First-principles data

1. ZnP2 (space group P41212): HSE06 hybrid DFT formation energy per atom -0.33 eV per atom; vs experiment: formation enthalpy -101.7 kJ/mol (tetragonal, 298 K)
2. Pb2AgBS4 (space group I-42m): r²SCAN+rVV10 net spin moment 0.00 μ_B/atom
3. BiLu2O3F3 (space group Imm2): HSE06 hybrid DFT computed E_gap 4.38 eV
4. B2O3 (space group P-4n2): HSE06 hybrid DFT formation energy per atom -2.44 eV per atom; vs experiment: B2O3 (phase not stated): formation enthalpy -1272.8 kJ/mol (298 K, crystalline)